First-principles data

defect complex of an oxygen vacancy and an added fluorine atom near the a-HfO2/a-In2O3 heterointerface, a-HfO2 side of interface 1, d = 2.0 Å by DFT (r2SCAN) (remark: one site in one model; a lower structure may be missing; not checked against measurements) → binding energy (positive if bound) relative to interstitial F 5.1 Å into the amorphous HfO2 (Fermi level at the VBM of amorphous In2O3) 2.22 eV, binding energy (positive if bound) relative to interstitial F 5.1 Å into the amorphous HfO2 (Fermi level at mid-gap of amorphous In2O3) 2.22 eV, binding energy (positive if bound) relative to interstitial F 5.1 Å into the amorphous HfO2 (Fermi level at the CBM of amorphous In2O3) 2.22 eV